Computed values

formula, case, theory, remark, transition level above valence band of monoclinic HfO2 (+4/+3) [eV]
V_O with 2 added H near the m-HfO2(001)/a-SiO2 interface, 0.7 Å into the monoclinic HfO2 from interface 1, HSE06 hybrid DFT, one site in one model; a metastable level; the passivant doesn't stay bonded at the defect; a nearby site is lower; a lower state of another sort isn't counted; its depth differs with its charge; this method missed its lab check, 3.33